- short-circuited Mo(110)/wurtzite Ga0.67Sc0.33N(0001)/Mo(110) capacitor, 8-cation-plane film, ordering with zigzag chains of the rarer cation, bcc Mo electrodes strained to the film lattice, single-domain polarization: PBEsol on r2SCAN+rVV10 geometries (remark: not checked against measurements; the electrode is strained by up to 5.2%; an interface reacted) out-of-plane electric field in the film (negative when opposite to the polarization) 0.5 MV/cm
- gaseous ReBr2, name: rhenium dibromide: binary-encounter-Bethe (BEB) theory on G0W0 levels//ωB97X-D3(BJ) (remark: not checked against measurements) total electron-impact ionization cross section Q_ion(10 eV) 0.131 Å², total electron-impact ionization cross section Q_ion(12 eV) 1.05 Å², total electron-impact ionization cross section Q_ion(15 eV) 3.76 Å², total electron-impact ionization cross section Q_ion(20 eV) 7.50 Å², total electron-impact ionization cross section Q_ion(30 eV) 11.7 Å², total electron-impact ionization cross section Q_ion(50 eV) 14.4 Å²
- Pca2₁ HfO2 with Sc on 12.5% and Mo on 6.25% of the cation sites, stress-free, one Hf26Sc4Mo2O64 SQS, monodomain, 1 = long axis, 3 = polarization direction with fluorite as the nonpolar reference: r2SCAN+rVV10 (remark: not checked against measurements) stress-form piezoelectric constant (e33) -1.62 C m⁻², stress-form piezoelectric constant (e31) -2.26 C m⁻², stress-form piezoelectric constant (e32) -1.72 C m⁻², stress-form piezoelectric constant (e15) -0.41 C m⁻², stress-form piezoelectric constant (e24) 0.61 C m⁻²
- CoCp(CO)2 adsorbed on fluorinated bixbyite In2O3(111), with 3.4 bridging F per nm², undissociated, 0.56 molecules/nm²: r2SCAN+rVV10 (remark: not checked against measurements) adsorption energy, defined as E(adsorbate/surface) − E(surface) − E(free adsorbate) -1.21 eV
- vacuum-separated HfO2 (111) slab containing 6 cation layers and constructed from the monoclinic structure (space group P21/c), unpassivated, 1 La on Hf sites plus 1 interstitial H per 49 Å² surface cell, dopants in the top cation layer: r2SCAN+rVV10 (remark: not checked against measurements) mean doping-induced bond-vector change in cation layer 1 from the dopant-side face 0.28 angstrom, mean doping-induced bond-vector change in cation layer 2 from the dopant-side face 0.10 angstrom, mean doping-induced bond-vector change in cation layer 3 from the dopant-side face 0.05 angstrom, mean doping-induced bond-vector change in cation layer 4 from the dopant-side face 0.02 angstrom, mean doping-induced bond-vector change in cation layer 5 from the dopant-side face 0.01 angstrom, mean doping-induced bond-vector change in cation layer 6 from the dopant-side face 0.01 angstrom
- reaction Al(CH3)3Cl* → Al(CH3)2Cl* + CH3* on Al-terminated D0₂₃-ZrAl3(110): harmonic transition-state theory on r2SCAN+rVV10//rev-vdW-DF2 (remark: the same calculation in rev-vdW-DF2 missed its lab check on barriers) base-10 logarithm of the forward reaction rate constant in s⁻¹ at 200 °C 8.1, base-10 logarithm of the forward reaction rate constant in s⁻¹ at 300 °C 8.9, base-10 logarithm of the forward reaction rate constant in s⁻¹ at 400 °C 9.5, log10 kb (s⁻¹ per site, unit coverages) at 300 °C 2.7
- GaAl7N8 in Cm, No. 8, K-on-Ga substitution, chemically ordered alloy: HSE06 hybrid DFT (remark: the host's gap may be too narrow) (-/2-) thermodynamic transition level above the valence band edge 2.18 eV, (-/2-) thermodynamic transition level below the conduction band edge 3.05 eV
- gaseous AuMe(PH3), name: methyl(phosphine)gold: binary-encounter-Bethe (BEB) theory on G0W0 levels//ωB97X-D3(BJ) (remark: not checked against measurements) total electron-impact ionization cross section Q_ion(10 eV) 0.265 Å², total electron-impact ionization cross section Q_ion(12 eV) 1.31 Å², total electron-impact ionization cross section Q_ion(15 eV) 3.35 Å², total electron-impact ionization cross section Q_ion(20 eV) 7.05 Å², total electron-impact ionization cross section Q_ion(30 eV) 11.8 Å², total electron-impact ionization cross section Q_ion(50 eV) 15.2 Å²